{"compound": "iron tetraboride (FeB₄)", "space_group": "#58", "system": "Ni atom occupying a Fe lattice site, 1 out of 8", "method": "r2SCAN meta-GGA", "D(E) averaged from about 0.4 eV below to about 0.4 eV above EF [states/eV per atom]": 0.314}
{"compound": "Cu₂CdPbTe₄", "space_group": "#42", "method": "DFT (PBEsol)", "D(E) averaged from about 0.4 eV below to about 0.4 eV above EF [states/eV per atom]": 0.367}
{"compound": "ScHf3Al8", "space_group": "P3m1", "system": "neutral Sc-on-Hf antisite (next to 12 Al, 3 Hf and 1 Sc), 36-atom cell", "method": "HSE06 hybrid DFT", "D(E) averaged from about 0.4 eV below to about 0.4 eV above EF [states/eV per atom]": 0.339}
{"compound": "Hf₅Zr₂C₃N₄", "space_group": "#8", "system": "Se atom occupying a N lattice site (site 3 of 4), 1 out of 12", "method": "HISS", "D(E) averaged from about 0.4 eV below to about 0.4 eV above EF [states/eV per atom]": 0.199}
{"compound": "Ba₃FeTa₂O₉", "space_group": "#164", "system": "neutral missing O atom (next to 2 Ta), 30-atom simulation cell", "method": "MS0", "D(E) averaged from about 0.4 eV below to about 0.4 eV above EF [states/eV per atom]": 0.199, "spin polarisation of the electronic states near the Fermi level [%]": -68.14, "cell spin magnetic moment [μB]": 7.099, "max. atomic spin moment ms [μB]": 3.574}
{"compound": "Ti₅MoC₄Si₂", "space_group": "#156", "system": "Ge atom occupying a Si lattice site (next to 3 Mo and 3 Ti), 1 out of 8", "method": "DFT (PBEsol)", "D(E) averaged from about 0.4 eV below to about 0.4 eV above EF [states/eV per atom]": 0.321}
{"compound": "Ta₅Mo₃", "space_group": "#12", "system": "Ti atom occupying a Ta lattice site (site 3 of 3), 1 out of 15", "method": "r²SCAN+SOC", "D(E) averaged from about 0.4 eV below to about 0.4 eV above EF [states/eV per atom]": 0.818}
{"compound": "L12 Pt₃Sn", "system": "Si atom occupying a Sn lattice site, 12.5% Si-doped", "method": "rev-vdW-DF2", "D(E) averaged from about 0.4 eV below to about 0.4 eV above EF [states/eV per atom]": 0.365}
{"compound": "L12 PtNi₃", "system": "Cu atom occupying a Ni lattice site, 1 out of 24", "method": "HISS", "remark": "doubtful: the cells may be in different spin or electronic states, so their differences needn't come from the stated change", "D(E) averaged from about 0.4 eV below to about 0.4 eV above EF [states/eV per atom]": 0.280, "spin polarisation of the electronic states near the Fermi level [%]": -23.03, "cell spin magnetic moment [μB]": 22.32, "max. atomic spin moment ms [μB]": 0.997}
{"compound": "HfRhSn", "space_group": "#190", "system": "neutral O interstitial defect, 36-atom simulation cell", "method": "HSE06 hybrid DFT", "D(E) averaged from about 0.4 eV below to about 0.4 eV above EF [states/eV per atom]": 0.213}
{"compound": "Ca₅Bi₃", "space_group": "#193", "system": "Cd atom occupying a Bi lattice site, 1 out of 12", "method": "HSEsol", "D(E) averaged from about 0.4 eV below to about 0.4 eV above EF [states/eV per atom]": 0.226}
{"compound": "Nb₆PtAg", "space_group": "#200", "system": "Au atom occupying a Pt lattice site, 1 out of 4", "method": "HISS", "D(E) averaged from about 0.4 eV below to about 0.4 eV above EF [states/eV per atom]": 0.843}